Computed values

When an excess Ga atom in non-crystalline Y<sub>2</sub>O<sub>3</sub> (charge state q = 0, lowest-energy site per supercell, averaged over supercells) is calculated with r²SCAN+rVV10 on r²SCAN geometries (remark: not checked against measurements; a learned potential made the glass; the glass settled further in some cells), the solution energy (against bulk Ga) is 1.39 eV and the solution energy (against a free Ga atom) is -1.64 eV.
We ran HSE on F at an interstitial site in rocksalt lead selenide (remark: a lower state may be missing; this method missed its lab check) and found that its highest stable charge is 0.00 e and its lowest stable charge is -1 e.
We ran r²SCAN+rVV10 on the reaction As-Se + HF → As-F + H-Se of one molecule with one As-Se bond in amorphous As2Se3 (at one 2.4 Å bond picked as typical, with the attacked As bonded to 3 Se, and the leaving Se to 2 As at an angle of 100° to the bond) (remark: this method missed its lab check on reaction energies; a learned potential made the glass) and found that its reaction energy (from the free gas and the empty glass, negative if favourable) is 0.40 eV.
When gaseous ScCp3 (name: tris(cyclopentadienyl)scandium) is calculated with G0W0@ωB97X-D3(BJ)//ωB97X-D3(BJ) (remark: not checked against measurements), the binding energy of occupied level 13 (counted from the highest, with levels of like energy grouped) is 17.9 eV, the binding energy of occupied level 14 (counted from the highest, with levels of like energy grouped) is 22.0 eV, the binding energy of occupied level 15 (counted from the highest, with levels of like energy grouped) is 22.3 eV, the binding energy of occupied level 16 (counted from the highest, with levels of like energy grouped) is 26.5 eV and the binding energy of occupied level 17 (counted from the highest, with levels of like energy grouped) is 38.0 eV.
We ran DFT-LDA on NaCl-type AlN with 8.33% B and 8.33% Y substitution on the cation sublattice (fully relaxed Al<sub>40</sub>B<sub>4</sub>Y<sub>4</sub>N<sub>48</sub> supercell, one special quasi-random structure) (remark: the same calculation in r2SCAN+rVV10 missed its lab check) and found that its energy relative to the wurtzite phase is 253.6 meV per formula unit.
When an O atom (bonded to 2 Si at 1.64 to 1.65 Å with an angle of 157°; 2.6 Å from the defect's centre; 2.2 Å into the amorphous SiO2 from the interface) at an O vacancy (charge 0; 3.0 Å into the amorphous SiO2 from the interface) in a stack of SiO<sub>2</sub> on strained Si<sub>0.5</sub>Ge<sub>0.5</sub>(001) lattice-matched in plane to Si is calculated with HSE (remark: one small model of the interface; the alloy is an ordered stand-in), the intrinsic-atomic-orbital (IAO) charge of O (ground state) is -0.91 e.
When an ordered monolayer of the carboxylic acid C7H6O2 (R-COOH → RCOO* + H*, R = phenyl, H* on a surface anion) on adsorbate-free MgO(100) (areal density 4.55 nm⁻², 2-molecule supercell) is calculated with optB88-vdW on rev-vdW-DF2 geometries (remark: this kind of calculation missed its lab check; such changes were mostly too negative), the change in work function on coating (the step in the vacuum level, with no band bending) is 0.39 eV.
We ran r²SCAN+rVV10 on the band of the scissor of SiH2 bonded to two Si (one mode per cell) at the reacting site after the step Si2H6(g) → Si2H5* + H* (at two bonded surface atoms (bare Si and bare Si)) on Si(110) surface with all other sites capped by H (1.3 nm² per periodic cell) (remark: not checked against measurements; the product may have lower forms) and found that its infrared intensity (per cell, field normal to the surface) is 7.2 km/mol.
When N on O's site next to Si on Hf's site in HfZrO4 (space group Pc) (polar orthorhombic phase, Hf and Zr in alternate (001) planes, charge 0, spin 1/2, on the O site with 2 Hf and 1 Zr at a mean 2.11 Å, about C1 symmetry, nucleus: O with 1 Si at 1.72 Å, 1 Hf at 2.18 Å and 1 Zr at 2.52 Å, 2.4 Å from the atom with the most spin) is calculated with PBEsol on HSE06 geometries (remark: this charge is never the stable one), the isotropic ¹⁷O hyperfine coupling a is -27.7 MHz, the axial ¹⁷O hyperfine coupling b (A∥ = a + 2b) is -16.9 MHz, the quadrupole coupling eQVzz/h of ¹⁷O is -3.35 MHz and the net spin on the atom (in its Voronoi cell) is 0.103 electrons.
When the reaction SiCl4* → SiCl3* + Cl* on Ni/Si-terminated NiSi(111) precovered with 0.6 iPr-dad per nm² (1.54 nm² cell, iPr-dad: 1,4-diisopropyl-1,4-diazabutadiene) is calculated with RPBE//rev-vdW-DF2 (remark: the saddle is mainly another motion than the bond's breaking; the reactant is unbound in this method, so this means little), the activation barrier from the adsorbed reactant is 0.72 eV.
We ran r²SCAN+rVV10 on rescaled r²SCAN geometries on S trapped at a vacancy in W (space group Pm-3n) (the lowest of the inequivalent W sites, S next to 8 W, including the vacancy's formation, S taken from H2S with release of H2) (remark: not checked against measurements) and found that its solution energy (without zero-point energy) is 2.18 eV and its solution energy (with zero-point energy from r2SCAN) is 2.09 eV.
We ran optB88-vdW//rev-vdW-DF2 on the reaction Zr(N(CH3)2)3* → Zr(N(CH3)2)2* + N(CH3)2* on Al-terminated D023-ZrAl3(110) (remark: this method puts whole depositions too far uphill) and found that its reaction energy (each species adsorbed separately) is -0.48 eV.
When GaAlAs2 (P-4m2) with Se on 1.56% of the As sites (3.4×10²⁰ cm⁻³) (ordered alloy, periodic array of neutral dopants, at the undoped r2SCAN lattice) is calculated with r²SCAN (remark: not checked against measurements), the change from spin-orbit coupling in the Fermi level's depth in the band (undoped host with as many electrons in rigid bands) is -0.001 eV.
When Si on Hf's site next to Si on Hf's site in HfSiO4 (space group I41/amd) (charge -1, spin 1/2, about C1 symmetry) is calculated with PBEsol on HSE06 geometries (remark: this charge is never the stable one), the net spin on all the Hf atoms is 0.00 electrons, the net spin on all the O atoms is 0.39 electrons and the net spin on all the Si atoms is 0.60 electrons.
We ran r²SCAN on an excess Rh atom in non-crystalline Ga<sub>2</sub>O<sub>3</sub> (charge state q = +2, lowest-energy site per supercell, averaged over supercells) (remark: this method missed its lab check; a learned potential made the glass) and found that its distance from Rh to its nearest atom is 1.94 Å.
We ran PBEsol on HSE06 geometries on a complex of an Y-on-Al substitution and an Y-on-Al substitution in aluminum nitride (charge -1, spin 1/2, about Cs symmetry, nucleus: Al with 4 N at 1.86 to 1.94 Å, 3.08 Å from the atom with the most spin) (remark: the sign means little, as η is near 1) and found that its quadrupole coupling eQVzz/h of ²⁷Al is -4.21 MHz.